First-principles data

Formula & Space group & System & Theory & Remark & Result \\
\hline
ordered GaTe$_{0.5}$Se$_{0.5}$ & - & freestanding sheet & revPBE & doubtful: it includes the strain energy of another functional's geometry & E$_{mix}$ (reference: GaTe and GaSe sheets of the same type) 11.68 meV per atom \\
Ba2SrZr3O9 & P-3m1 & - & rigid-ion Morse (force field) & - & VRH shear modulus G 102.6 GPa; E$_{Hill}$ 258.9 GPa; highest zone-center phonon frequency of the computed cell 929.5 cm-1; energy of mixing ΔE$_{mix}$ (reference states: BaZrO$_{3}$ and SrZrO$_{3}$, both in space group Pm$\bar{3}$m) 0.520 meV per atom; Poisson's ratio (Voigt–Reuss–Hill average) 0.261; isotropic aggregate V$_{P}$ 7.339 km s⁻¹ \\